PBE+D3(BJ) gives a 2D sheet of NbSSe [P6$_3$mc, hexagonal] (N = 4 layers) a mean NN distance of 2.508 Å, a geometric thickness (center to center of the outermost atoms) of 21.75 Å and an avg. interlayer spacing of 6.168 Å.
PBEsol gives Heusler Co$_2$MnGa (110) [Fm$\bar{3}$m, cubic] (film thickness 4.0 Å) a mean NN distance of 2.406 Å, a vertical distance between the film's topmost and bottommost nuclei of 2.515 Å and a smallest interatomic separation of 2.392 Å.
PBEsol gives the (100) surface of HfNiGe2 [Pmn21] (3.9 Å film) a mean NN distance of 2.464 Å, a vertical distance between the film's topmost and bottommost nuclei of 2.931 Å and a smallest interatomic separation of 2.405 Å.
LDA predicts that a (11$\bar{2}$0) slab of CsICl$_2$ (caesium dichloroiodide) [R$\bar{3}$m, rhombohedral] (film thickness 12.0 Å) has a mean NN distance of 2.764 Å, a vertical distance between the film's topmost and bottommost nuclei of 9.271 Å and a smallest interatomic separation of 2.532 Å.
LDA predicts that MnP-type platinum monogermanide (100) (film thickness 5.7 Å) has a mean NN distance of 2.447 Å, a vertical distance between the film's topmost and bottommost nuclei of 4.740 Å and a smallest interatomic separation of 2.444 Å.
PBEsol gives rock-salt lanthanum antimonide (001) (film thickness 16.1 Å) a mean NN distance of 3.191 Å, a vertical distance between the film's topmost and bottommost nuclei of 12.97 Å and a smallest interatomic separation of 3.139 Å.
PBEsol predicts that the (11-20) surface of BaSrNF [R3m] (5.8 Å film) has a mean NN distance of 2.434 Å, a vertical distance between the film's topmost and bottommost nuclei of 4.039 Å and a smallest interatomic separation of 2.328 Å.
PBEsol gives the (100) surface of RbAuO2 [Cmcm] (4.7 Å film) a mean NN distance of 2.167 Å, a vertical distance between the film's topmost and bottommost nuclei of 2.780 Å and a smallest interatomic separation of 2.000 Å.
PBEsol gives CdBiS$_2$Cl (001) [Pnma, orthorhombic] (film thickness 6.3 Å) a mean NN distance of 2.599 Å, a vertical distance between the film's topmost and bottommost nuclei of 4.875 Å and a smallest interatomic separation of 2.528 Å.
PBEsol gives M'-lutetium tantalate (010) (film thickness 16.2 Å) a mean NN distance of 1.959 Å, a vertical distance between the film's topmost and bottommost nuclei of 15.36 Å and a smallest interatomic separation of 1.848 Å.
PBEsol predicts that Zr$_3$CN (0001) [R$\bar{3}$, rhombohedral] (film thickness 10.5 Å) has a mean NN distance of 2.189 Å, a vertical distance between the film's topmost and bottommost nuclei of 9.107 Å and a smallest interatomic separation of 2.088 Å.
rev-vdW-DF2 predicts that a 2D sheet of HfVTe$_4$ [P2/m, monoclinic] (1L) has a mean NN distance of 2.773 Å, a geometric thickness (center to center of the outermost atoms) of 3.607 Å, an a-axis lattice constant of 3.778 Å and a cell parameter along the b axis of 6.522 Å.
r²SCAN+rVV10 gives a sheet of 1T-Sc2CCl2 [P-3m1] (1 layer) a mean NN distance of 2.431 Å, a geometric thickness (center to center of the outermost atoms) of 5.781 Å and an a-axis lattice constant of 3.428 Å.
PBE+D3(BJ) predicts that a 2D sheet of 4Ha-niobium diselenide (N = 2 layers) has a mean NN distance of 2.592 Å, a geometric thickness (center to center of the outermost atoms) of 9.499 Å and an avg. interlayer spacing of 6.124 Å.
PBE+D3(BJ) gives a 2D sheet of BiSbTe$_3$ [P2$_1$/m, monoclinic] (N = 2 layers) a mean NN distance of 3.030 Å, a geometric thickness (center to center of the outermost atoms) of 17.54 Å and an avg. interlayer spacing of 10.07 Å.
PBEsol predicts that ScYN$_2$ (110) [P4/mmm, tetragonal] (film thickness 11.7 Å) has a mean NN distance of 2.258 Å, a vertical distance between the film's topmost and bottommost nuclei of 9.454 Å and a smallest interatomic separation of 2.140 Å.